Ti2O (Cmcm); r²SCAN; room-temperature resistivity: 30 micro-ohm cm
Au<sub>4</sub>Pd<sub>2</sub>La (I4/mmm); r²SCAN; room-temperature resistivity: 14 micro-ohm cm